Calculated properties

Sr2ZrTiO6 (P4/mmm) (2 + 2 superlattice) was studied in PBEsol, where its electron effective mass m* equals 0.64 m_0.

Within PBE, Zn2STe (No. 156) (remark: doubtful: the gap is so narrow that the bands may be inverted) is found to have an electron effective mass m* of 0.12 m_0.

Within r2SCAN, SrS2 (I4/mmm) is found to have an electron effective mass m* of 1.09 m_0.

InAlGaN3 (No. 25) (superlattice, 2/2 stacking) was studied in PBE, where its electron effective mass m* equals 0.15 m_0.

KSnP (No. 186) was studied in r2SCAN (remark: doubtful), where its electron effective mass m* equals 0.34 m_0.

Within PBEsol, cubic perovskite caesium cadmium bromide is found to have an electron effective mass m* of 0.14 m_0.

anti-Ruddlesden–Popper Ca4As2O (I4/mmm) was studied in revPBE, where its electron effective mass m* equals 0.27 m_0.

MgSn2I3Br3 (No. 157) (superlattice, 1/1 stacking) was studied in PBEsol+D3(BJ), where its electron effective mass m* equals 0.29 m_0.

Within r2SCAN, Ge2N2O (No. 36) is found to have an electron effective mass m* of 0.32 m_0.

Within PBEsol, Pb2HfZrO6 (No. 99) (superlattice, 1/1 stacking) is found to have an electron effective mass m* of 0.32 m_0.

Mg3O2S (P-3m1) was studied in PBEsol, where its electron effective mass m* equals 0.28 m_0.

Within PBEsol, Ga2AlInO6 (Cm) (1 + 1 superlattice) is found to have an electron effective mass m* of 0.25 m_0.